## Ga₂BAs₃ (space group I4̄m2), neutral vacant Ga site (VGa), 54-atom supercell
DFT (PBEsol) results
computed widest DOS gap near the Fermi level EF: 0.296 eV
computed energy separation between the highest filled and lowest empty states: 0.000 eV

## CdZnS₂ (space group Pmm2), neutral vacant Cd site (VCd) (site 1 of 2), 24-atom supercell
HSE06 hybrid DFT results
remark: doubtful: the moment doesn't fit the electron count, so bands are partly filled on this k-mesh
computed widest DOS gap near the Fermi level EF: 1.956 eV
computed energy separation between the highest filled and lowest empty states: 0.000 eV
net spin magnetisation per cell: 1 μB
largest single-site spin moment (m_max): 0.235 μB

## SiC₂N₄ (space group Pn3̄m), Co substitutional on C (CoC), 1/16 substitution
N12 results
computed widest DOS gap near the Fermi level EF: 2.942 eV
computed energy separation between the highest filled and lowest empty states: 0.035 eV

## In5P4As (space group I-4)
B3LYP results
computed widest DOS gap near the Fermi level EF: 1.558 eV
computed energy separation between the highest filled and lowest empty states: 1.558 eV

## ZnWO4 (space group P2/c), Ti substituting for W, 1 in 4
HISS results
remark: doubtful: the cell isn't fully relaxed
computed widest DOS gap near the Fermi level EF: 3.438 eV
computed energy separation between the highest filled and lowest empty states: 3.438 eV
net spin magnetisation per cell: 2 μB
largest single-site spin moment (m_max): 0.863 μB

## MgPb₂S₂Se (space group I4/mmm), neutral vacant Pb site (VPb), 30-atom supercell
HSE06 hybrid DFT results
computed widest DOS gap near the Fermi level EF: 1.738 eV
computed energy separation between the highest filled and lowest empty states: 0.000 eV

## MgScTaO₅ (space group Amm2), S substitutional on O (SO) (site 2 of 6), 1/30 substitution
HSE06 hybrid DFT results
computed widest DOS gap near the Fermi level EF: 4.793 eV
computed energy separation between the highest filled and lowest empty states: 4.793 eV

## orthorhombic CaGe₂O₅, Zn substitutional on Ge (ZnGe) (6-fold site), 1/8 substitution
r²SCAN+D3(BJ) results
computed widest DOS gap near the Fermi level EF: 3.000 eV
computed energy separation between the highest filled and lowest empty states: 0.153 eV

## Sb2AsS2, sheet
DFT (PBEsol) results
computed widest DOS gap near the Fermi level EF: 0.696 eV
computed energy separation between the highest filled and lowest empty states: 0.696 eV

## ScSnF₅ (space group C2/c), neutral interstitial Sc (Scᵢ), 28-atom supercell
HISS results
computed widest DOS gap near the Fermi level EF: 2.367 eV
computed energy separation between the highest filled and lowest empty states: 1.384 eV
net spin magnetisation per cell: 1 μB
largest single-site spin moment (m_max): 0.162 μB

## BaPt (space group P6₃/mmc), Al substitutional on Pt (AlPt), 6.25% Al doping
revPBE0 results
remark: doubtful: the k-mesh, or the interpolation on it, may be too coarse
computed widest DOS gap near the Fermi level EF: 0.497 eV
computed energy separation between the highest filled and lowest empty states: 0.497 eV
net spin magnetisation per cell: 1 μB
largest single-site spin moment (m_max): 0.094 μB

## HfNiSi (space group R3̄m), neutral Hf-on-Ni antisite (HfNi) (7-fold site), 36-atom supercell
HSE06 hybrid DFT results
computed widest DOS gap near the Fermi level EF: 0.206 eV
computed energy separation between the highest filled and lowest empty states: 0.206 eV

## KNaTl2Br4 (space group P2/m), Cd substituting for Tl (site 1 of 2), 1 in 8
B3PW91 results
remark: doubtful
computed widest DOS gap near the Fermi level EF: 1.692 eV

## MgMn2Cl6 (space group C2/m), neutral Cl vacancy (next to 3 Mn), 36-atom cell
HSE06 hybrid DFT results
remark: not the ground state
computed widest DOS gap near the Fermi level EF: 2.295 eV
computed energy separation between the highest filled and lowest empty states: 2.136 eV
net spin magnetisation per cell: 39 μB
largest single-site spin moment (m_max): 4.615 μB

## InGa₅Sb₆ (space group P1), Zn substitutional on In (ZnIn), 1/4 substitution
HSE06 hybrid DFT results
computed widest DOS gap near the Fermi level EF: 0.503 eV
computed energy separation between the highest filled and lowest empty states: 0.000 eV

## β1-K₂ThF₆, neutral vacant K site (VK), 27-atom supercell
r²SCAN+D4 results
computed widest DOS gap near the Fermi level EF: 7.187 eV
computed energy separation between the highest filled and lowest empty states: 0.000 eV

## Mg₂CdHgTe₄ (space group Amm2)
LAK results
computed widest DOS gap near the Fermi level EF: 1.289 eV
computed energy separation between the highest filled and lowest empty states: 1.289 eV

## CaFeTeO₆ (space group P312), neutral interstitial Ca (Caᵢ), 27-atom supercell
HLE17 results
computed widest DOS gap near the Fermi level EF: 0.827 eV
computed energy separation between the highest filled and lowest empty states: 0.000 eV

## YIn6GaN8 (space group P-42m), Pb substituting for In (site 3 of 3), 1 in 12
HSE06 hybrid DFT results
computed widest DOS gap near the Fermi level EF: 0.917 eV
computed energy separation between the highest filled and lowest empty states: 0.000 eV

## fergusonite LuTaO₄ (space group C2/c)
HSE06 hybrid DFT results
computed widest DOS gap near the Fermi level EF: 5.666 eV
computed energy separation between the highest filled and lowest empty states: 5.666 eV

## BaCu2O2 (space group I41/amd), P substituting for O, 1 in 12
r²SCAN0 results
remark: doubtful
computed widest DOS gap near the Fermi level EF: 1.840 eV

## In₅AlNP₅ (space group Cm)
r²SCANh results
remark: doubtful
computed widest DOS gap near the Fermi level EF: 0.237 eV
computed energy separation between the highest filled and lowest empty states: 0.237 eV

## LiSrP (space group P6̄m2), Bi substitutional on Sr (BiSr), 1/8 substitution
PBEsol+D3(BJ) results
computed widest DOS gap near the Fermi level EF: 0.210 eV
computed energy separation between the highest filled and lowest empty states: 0.000 eV

## Rb₂ReFCl₅ (space group I4mm), neutral vacant Re site (VRe), 36-atom supercell
DD-r²SCANH results
remark: doubtful
computed widest DOS gap near the Fermi level EF: 1.158 eV
computed energy separation between the highest filled and lowest empty states: 1.158 eV
net spin magnetisation per cell: 5 μB
largest single-site spin moment (m_max): 1.169 μB